Calculated properties

When SeSn2Te (Pmc21) (temperature: 900, bands: hse06, carriers: electrons, doping: 19) is calculated with r2SCAN's bands fitted to HSE06's (with spin-orbit coupling), the HSE06 band gap of the underlying bands, including spin–orbit coupling is 0.70 eV.